formula & symmetry & case & method & remark & Fermi-contact hyperfine coupling a for silicon-29 [MHz] & ²⁹Si dipolar hyperfine coupling T (A∥ = a_iso + 2T) [MHz] \\
\hline
diamond cubic Si & - & substitutional Ta atom (Ta(Si)), charge 0, spin 1/2, about D2d symmetry, nucleus: Si with 4 Si at 2.36 Å, 6.66 Å from the atom with the most spin, mean of 8 alike & HSE06 & the isotropic part lacks core polarization & -1.24 & -0.05 \\
4H-SiC & - & Cu substitutional on Si (Cu(Si)), 4H polytype, charge -2, spin 1/2, on the hexagonal site of Si, about Cs symmetry, nucleus: Si with 4 C at 1.85 to 1.91 Å, 3.05 Å from the atom with the most spin, mean of 2 alike & HSE06 & rough, as it's sensitive to the k-mesh; the isotropic part lacks core polarization & 10.7 & -1.07 \\
alpha-quartz SiO2 & P3_221, No. 154 & C–vacancy complex (C(Si)–Vac(Si)), charge -3, spin 1/2, about C1 symmetry, nucleus: Si with 4 O at 1.60 to 1.62 Å, part of the defect, 4.0 Å from the atom with the most spin & r2SCAN on HSE06 geometries & HSE06, which gave the structure, may spread the hole too far; the isotropic part lacks core polarization & 0.03 & -0.21 \\
beta-Si3N4 & P6_3/m, No. 176 & Si–vacancy complex (Si(N)–Vac(N)), charge -1, spin 1/2, on the N site with 3 Si at a mean 1.74 Å and the N site with 3 Si at a mean 1.74 Å, about C1 symmetry, nucleus: Si with 3 N at 1.74 to 1.78 Å and 1 Si at 2.21 Å, 4.73 Å from the atom with the most spin & PBEsol on HSE06 geometries & this charge is never the stable one; the isotropic part lacks core polarization & -175 & -12.5 \\